DFT-r2SCAN gives Cs₂LiLaBi₂ [No. 72] (non-spin-polarized) a calculated minimum direct band gap of 1.12 eV.

DFT-r2SCAN predicts that RbNiMn₂O₆ [No. 8] has a calculated minimum direct band gap of 0.93 eV.

DFT-PBE predicts that MnRh₂N [No. 139] has a largest site-resolved magnetic moment of 2.39 μ_B, a magnetization of 0.55 T, a magnitude of the spin polarization at the Fermi level of 17 % and a lowest energy among non-FM spin configurations, referenced to FM of 16 meV per magnetic atom.

DFT-r2SCAN predicts that ScCoSn [No. 131] has a current spin polarization P (maximized over direction) of 79 %, a largest altermagnetic band splitting of 0.88 eV, an average AM spin splitting of 0.193 eV and an E(lowest non-altermagnetic order) − E(lowest altermagnetic order) of 32.0 meV per magnetic atom.

DFT-r2SCAN predicts that LiCr(CO₃)₂ [No. 148] (element: Li) has a binding energy averaged over all Li atoms in the crystal of 5.12 eV atom⁻¹, a mean deinsertion voltage from the starting composition to the Li-free host of 5.12 V, a volume expansion on Li insertion, relative to the empty host of -4.9 %, an energy of the fully Li-extracted structure relative to competing phases of 120 meV atom⁻¹ and an average voltage for complete lithium deintercalation of 5.12 V.

DFT-r2SCAN predicts that Rb2O2 [P62] has a net spin moment of 0.00 μB per atom.

DFT-r2SCAN predicts that NaFeF₄ (sodium tetrafluoroferrate) [No. 148] has a mass per unit volume of 3.27 g/cm3, a decomposition energy (negative if stable) of 24 meV atom⁻¹ and a crystal binding energy relative to isolated atoms of 4.29 eV atom⁻¹. When NaFeF4 (NaNbO2F2 type, P21/c) is measured, the density is 3.28 g/cm³ (single crystal, measured density).

vdW-DF-cx predicts that Tl₃Sb₂O₄F [No. 8] has a calculated energy band gap of 1.29 eV.

r²SCAN+rVV10 gives Na3CuSe2 [P42/mcm] a volume per atom of 24.5 Å³/atom.

DFT-HSE06 gives K₃ZrBBr₁₀ [No. 160] a calculated minimum direct band gap of 3.88 eV.

HSEsol predicts that Rb₂CuAuBr₆ [No. 12] has a volume per atom of 31.6 Å³/atom.

HSEsol predicts that CsYSiS4 [P212121] has a volume per atom of 26.3 Å³/atom.

DFT-r2SCAN predicts that NaPF₆ (sodium hexafluorophosphate) [No. 132] has a mass per unit volume of 3.02 g/cm3 and a crystal binding energy relative to isolated atoms of 4.15 eV atom⁻¹. As measured, NaPF6 (cubic, Fm-3m) has a density of 2.505 g/cm³.

DFT-PBE gives HoWB₄ [No. 65] a bulk modulus B0 of 226 GPa.

DFT-r2SCAN gives GdZnAlGe₂ [No. 156] a shear modulus μ of 46 GPa and a modulus of elasticity in tension of 116 GPa.

DFT-r2SCAN predicts that Co₄Fe₅Ge₃O₁₆ [No. 5] has a largest site-resolved magnetic moment of 3.55 μ_B and a lowest energy among non-FM spin configurations, referenced to FM of -92 meV per magnetic atom.

DD-r²SCANH with spin-orbit coupling predicts that HgS2O7 [P21/c] has a calculated energy band gap of 6.71 eV.

DFT-r2SCAN predicts that FeSbAs [No. 10] has a largest site-resolved magnetic moment of 2.12 μ_B, a magnetization of 0.09 T, a magnitude of the spin polarization at the Fermi level of 29 % and a lowest energy among non-FM spin configurations, referenced to FM of -18 meV per magnetic atom.

r²SCAN+U predicts that CaFe₂SiO₆ [No. 9] has an E_form of -2.48 eV atom⁻¹.

r²SCAN+U gives LiMn2F6 [Cmmm] a net spin moment of 1.00 μB per atom.

r²SCAN with independent particles and HSE06's gap, where absorption reaches 1 per μm predicts that Ca₂ZnH₆ [No. 225] (gap: HSE06, wavelength: 589, thickness: 500) has an absorption onset (α = 1 μm⁻¹) of 2.48 eV.

DFT-r2SCAN predicts that MgIrZn2 [Fm-3m] has a mass per unit volume of 10.00 g/cm3, a crystal binding energy relative to isolated atoms of 3.25 eV atom⁻¹ and a DOS(EF) of 0.36 per eV per atom.

r²SCAN+rVV10 predicts that Tl₂PbSnF₆ [No. 146] has a mass per unit volume of 7.38 g/cm3, a decomposition energy (negative if stable) of 42 meV atom⁻¹ and a crystal binding energy relative to isolated atoms of 3.90 eV atom⁻¹.

r²SCAN+rVV10 predicts that SnBr₂ (tin(II) bromide) [No. 62] has a mass per unit volume of 4.49 g/cm3, a decomposition energy (negative if stable) of 43 meV atom⁻¹ and a crystal binding energy relative to isolated atoms of 2.93 eV atom⁻¹. Measurements on it find a density of 4.923 g/cm³ and a cohesive energy of 2.71 eV per atom (heats of formation).